{"formula": "InGaZnO4 in the amorphous state", "case": "O atom (neighbours Zn at 1.96 Å (which has 4 O), Zn at 2.03 Å (4 O), In at 2.19 Å (6 O), In at 2.23 Å (6 O); 2.58 Å from the defect) at an O vacancy (charge +2; the missing O was bonded to 1 Ga and 2 Zn; nearest metals Zn at 2.2 Å, Ga at 2.5 Å, Zn at 2.8 Å, Ga at 3.1 Å and Ga at 3.5 Å)", "xc": "r2SCAN ΔSCF", "remark": "not checked against measurements; a learned potential made the glass; without the cell's charged background, about 0.2 eV higher per unit of positive charge", "oxygen 1s core-level binding energy minus its mean value in the film without defects [eV]": -0.14}